Computed values

BaZn13 (Fm-3c) was studied in r2SCAN, from the optical spectrum, where its plasma energy of the free electrons equals 3.56 eV. Within PBEsol with the coupling to phonons, DyIr3B2 (P6/mmm) is found to have a Sommerfeld coefficient γ of 8.30 mJ/(mol K²). KPt5(CN)11 (P1) was studied in HSE06, on the structure from r2SCAN, of the electrons alone, at long wavelengths, where its birefringence in HSE06 equals 0.486 and its refractive index in HSE06 equals 1.776. Within optB86b-vdW, Zr2PCl2 (R-3m) is found to have a net magnetic moment of 0.00 μB/atom. HfSiTe (P4/nmm) was studied in PBEsol, where its formation energy equals -0.77 eV/atom. Within r2SCAN+rVV10, LiAlI4 (lithium tetraiodoaluminate) (I-4) is found to have a lowest optical vibration at Γ of 38 cm⁻¹ and a highest vibration at Γ, with the longitudinal shift of 361 cm⁻¹. P4O7S (P21/m) was studied in r2SCAN+rVV10, where its volume equals 13.6 Å³/atom. TaNbB4 (P6/mmm) was studied in r²SCAN, where its volume equals 9.2 Å³/atom. Within r2SCAN+rVV10, In2HfBr6 (P-3) is found to have a density of 5.16 g/cm³, an energy above competing phases of 14 meV/atom and a cohesive energy of 3.55 eV/atom. tetradymite Bi2Te2S was studied in r²SCAN, where its density equals 7.03 g/cm³, its energy above competing phases equals -10 meV/atom and its cohesive energy equals 2.74 eV/atom. In experiments on Bi2Te2S (R-3m), the density is 7.5 g/cm³ (tetradymite, natural mineral). Within r²SCAN, BaCuP (P-6m2) is found to have a net magnetic moment of 0.00 μB/atom. YPtSb (yttrium platinum antimonide) (P63mc) (element: Sb) was studied in PBEsol, harmonic, where its root-mean-square displacement of Sb along one axis at 298 K by PBEsol equals 0.074 Å. fluorite cadmium(II) fluoride (Fm-3m) was studied in r2SCAN+rVV10, where its calculated Kane energy of the transition across the least direct gap equals 0.00 eV. Within r²SCAN, Nb3CAs (Cmcm) is found to have a formation energy of -0.67 eV/atom. CsWO3F (P1) was studied in at 0 K, r2SCAN, where its largest clamped Pockels coefficient r equals 47.51 pm/V, its clamped n³r in the best direction equals 373.3 pm/V and its largest clamped n³r over the permittivity along the field equals 17.39 pm/V. Within r²SCAN, Ba2LaTaO6 (C2/m) is found to have a calculated band gap of 4.13 eV.